Q: What does PBE give for the (001) face of Sn$_4$Ni$_3$ in C2/m (5.1 Å film)?
A: The specific surface energy is 0.81 J/m2.

Task: estimate the r²SCAN+D3(BJ) result for a two-dimensional crystal of AlCl3 in C2/m (2 layers thick).
Answer: average nearest-neighbor distance ⟨d$_{NN}$⟩ 2.318 Å and height difference Δz between the highest and lowest atoms 8.477 Å

Q: What does PBE+D3(BJ) give for AgSbBr$_4$ in P2/m?
A: The a is 6.244 Å, the b-axis length is 4.060 Å and the unit cell dimension c is 7.130 Å.

Task: estimate the revPBE+D3(BJ) result for a neutral arsenic monovacancy (V$_{As}$) (site 4 of 4) in ordered AlP$_{0.25}$As$_{0.75}$ in Cm (32-atom cell) (remark: doubtful).
Answer: total magnetization of the cell 0.333 Bohr magnetons and maximum spin magnetic moment on a single atom 0.031 Bohr magnetons